## HfNiGe$_{2}$ in No. 129
PBEsol results
D(E) averaged from about 0.4 eV below to about 0.4 eV above E$_{F}$: 0.600 states/eV per atom

## Ni$_{2}$AuIn in No. 225
LDA results
D(E) averaged from about 0.4 eV below to about 0.4 eV above E$_{F}$: 0.638 states/eV per atom

## Ni$_{2}$ZnSn$_{2}$Pb$_{2}$ in No. 8
LDA results
D(E) averaged from about 0.4 eV below to about 0.4 eV above E$_{F}$: 0.444 states/eV per atom

## Ba2CoTaO6 (barium cobalt tantalum oxide) in Fm-3m, cubic
PBEsol results
D(E) averaged from about 0.4 eV below to about 0.4 eV above E$_{F}$: 0.171 states/eV per atom

## EuNiGe$_{3}$ in No. 107, neutral xenon at an interstitial site, 25-atom cell
PBEsol results
D(E) averaged from about 0.4 eV below to about 0.4 eV above E$_{F}$: 0.941 states/eV per atom
spin polarization around the Fermi energy: 61.98 %
total spin magnetic moment of the cell: 33.49 Bohr magnetons
maximum local spin moment: 6.704 Bohr magnetons

## LaTiSi in P4/nmm
vdW-DF2 results
D(E) averaged from about 0.4 eV below to about 0.4 eV above E$_{F}$: 1.252 states/eV per atom

## Zr$_{3}$InB in No. 221
LDA results
D(E) averaged from about 0.4 eV below to about 0.4 eV above E$_{F}$: 0.598 states/eV per atom

## Co$_{3}$CuAl$_{4}$ in No. 123, substitutional cadmium on the aluminum site (13-fold site), 1 in 16
MS-B86bl results
D(E) averaged from about 0.4 eV below to about 0.4 eV above E$_{F}$: 0.362 states/eV per atom

## V$_{3}$Te$_{2}$ in No. 139, neutral tellurium vacancy, 25-atom cell
r2SCAN+D3(BJ) results
D(E) averaged from about 0.4 eV below to about 0.4 eV above E$_{F}$: 0.723 states/eV per atom

## La$_{2}$AsSe in No. 141
HSE06 results
D(E) averaged from about 0.4 eV below to about 0.4 eV above E$_{F}$: 0.324 states/eV per atom

## Ru$_{5}$Co$_{3}$ in No. 156, substitutional molybdenum on the ruthenium site (site 4 of 5), 5% Mo
OFR2 results
D(E) averaged from about 0.4 eV below to about 0.4 eV above E$_{F}$: 1.021 states/eV per atom
spin polarization around the Fermi energy: -6.58 %
total spin magnetic moment of the cell: 14.39 Bohr magnetons
maximum local spin moment: 1.478 Bohr magnetons

## Hf$_{2}$Ti$_{3}$C$_{4}$ in No. 12, substitutional boron on the carbon site (next to 1 Hf and 5 Ti), 1 in 12
HSE06 results
D(E) averaged from about 0.4 eV below to about 0.4 eV above E$_{F}$: 0.209 states/eV per atom

## Cr4Fe5 in I4/mmm
SOGGA11 results
D(E) averaged from about 0.4 eV below to about 0.4 eV above E$_{F}$: 1.093 states/eV per atom
spin polarization around the Fermi energy: 11.92 %
maximum local spin moment: 2.046 Bohr magnetons

## TaFePt$_{2}$ in No. 123
OFR2 results
D(E) averaged from about 0.4 eV below to about 0.4 eV above E$_{F}$: 0.551 states/eV per atom
spin polarization around the Fermi energy: -28.20 %
maximum local spin moment: 1.502 Bohr magnetons

## Ti$_{2}$RuAl$_{3}$ in No. 194, neutral hydrogen at an interstitial site, 36-atom cell
r2SCAN+SOC results
D(E) averaged from about 0.4 eV below to about 0.4 eV above E$_{F}$: 0.800 states/eV per atom

## cubic K2ScRuO6 in Fm-3m, Rb atom occupying a K lattice site, 1 out of 8
r2SCAN results
D(E) averaged from about 0.4 eV below to about 0.4 eV above E$_{F}$: 0.401 states/eV per atom

## CuAl7 in P4/mmm, Au substituting for Cu, 1 in 4
vdW-DF results
remark: doubtful
D(E) averaged from about 0.4 eV below to about 0.4 eV above E$_{F}$: 0.350 states/eV per atom

## Ge2Te in P21/m
HSE12s+SOC results
D(E) averaged from about 0.4 eV below to about 0.4 eV above E$_{F}$: 0.104 states/eV per atom

## InGa$_{3}$AsSb$_{3}$ in No. 160, neutral hydrogen at an interstitial site, 32-atom cell
r2SCAN+D4 results
D(E) averaged from about 0.4 eV below to about 0.4 eV above E$_{F}$: 0.112 states/eV per atom

## Zr8Ga4B3C in R-3m
HSE06 results
D(E) averaged from about 0.4 eV below to about 0.4 eV above E$_{F}$: 0.416 states/eV per atom

## TiMn$_{2}$Pt in No. 123, neutral platinum vacancy, 32-atom cell
PBEsol results
D(E) averaged from about 0.4 eV below to about 0.4 eV above E$_{F}$: 1.220 states/eV per atom
total spin magnetic moment of the cell: 0.000 Bohr magnetons
maximum local spin moment: 2.746 Bohr magnetons

## Sn$_{3}$CuO$_{4}$, 2D form
LDA results
D(E) averaged from about 0.4 eV below to about 0.4 eV above E$_{F}$: 0.135 states/eV per atom

## Y$_{2}$Fe$_{3}$Si in No. 194, substitutional gadolinium on the yttrium site, 1 in 12
r2SCAN results
D(E) averaged from about 0.4 eV below to about 0.4 eV above E$_{F}$: 0.836 states/eV per atom
spin polarization around the Fermi energy: -62.62 %
total spin magnetic moment of the cell: 42.65 Bohr magnetons
maximum local spin moment: 6.686 Bohr magnetons

## Fe$_{4}$CoAl$_{2}$ in No. 166, substitutional lead on the aluminum site, 1 in 8
SOGGA results
D(E) averaged from about 0.4 eV below to about 0.4 eV above E$_{F}$: 0.881 states/eV per atom
spin polarization around the Fermi energy: 0.42 %
total spin magnetic moment of the cell: 32.71 Bohr magnetons
maximum local spin moment: 2.201 Bohr magnetons